{"formula": "Si(OEt)4 adsorbed on bare Mo(110)", "case": "undissociated, 0.89 molecules/nm²", "xc": "rev-vdW-DF2", "remark": "the same calculation in r2SCAN+rVV10 missed its lab check; partly dissociated, with a bond stretched by over 18%", "E_ads (negative for stable adsorption) [eV]": -2.06}
{"formula": "Al(C2H5)2(CH3) adsorbed on Al-terminated Al3Ta(110)", "xc": "RPBE//rev-vdW-DF2", "remark": "the same calculation in rev-vdW-DF2 missed its lab check", "adsorption energy (negative values indicate binding) [eV]": -0.15, "E_f [reference phases: Al(s), CH4(g), H2(g)] [eV]": 3.86}
{"formula": "TiCl4 adsorbed on bare RuAl(110)", "case": "coverage 1.00 per nm², intact", "xc": "r2SCAN+rVV10", "remark": "this method missed its lab check; partly dissociated, with a bond stretched by over 18%; at best metastable, as a reacted form is lower in r2SCAN+rVV10", "E_ads (negative for stable adsorption) [eV]": -3.06}
{"formula": "RuO4(ads) on surface-fluorinated α-phase Al2O3(0001) with 15.3 bridging F per 100 Å²", "case": "undissociated, 0.73 molecules/nm²", "xc": "HSE06-D3//r2SCAN+rVV10", "remark": "not checked against measurements", "E_ads (negative for stable adsorption) [eV]": -0.39}
{"formula": "trisilylamine adsorbed on α-cristobalite SiO2(101) with 4.9 single silanols per nm²", "case": "undissociated, 0.61 molecules/nm²", "xc": "RPBE-D3//r2SCAN+rVV10", "remark": "the same calculation in r2SCAN+rVV10 missed its lab check", "E_ads (negative for stable adsorption) [eV]": -0.43}
{"formula": "atomic F adsorbed on fluorinated rutile TiO2(110), with 5.2 terminal F and 5.2 bridging F per nm²", "case": "adsorbate density 0.87 nm^-2", "xc": "r2SCAN+rVV10", "remark": "not checked against measurements; depends on the slab's thickness; the surface is metastable, as it has a lower form; a bond of the surface opens", "E_ads (negative for stable adsorption) [eV]": -2.06, "adsorption energy E_ads, with ½ E(F2) as the adsorbate reference [eV]": -1.20}
{"formula": "HCl adsorbed on H-terminated Ge(111), with one H on each top Ge atom", "case": "undissociated, 0.80 molecules/nm²", "xc": "rev-vdW-DF2//r2SCAN+rVV10", "remark": "not checked against measurements", "E_ads (negative for stable adsorption) [eV]": -0.13}
{"formula": "W(CO)6 adsorbed on chlorinated m-HfO2(-111) (2.3 nm⁻² terminal Cl, 6.9 nm⁻² bridging Cl)", "case": "undissociated, 0.76 molecules/nm²", "xc": "HSE06-D3//r2SCAN+rVV10", "remark": "not checked against measurements", "E_ads (negative for stable adsorption) [eV]": -0.63}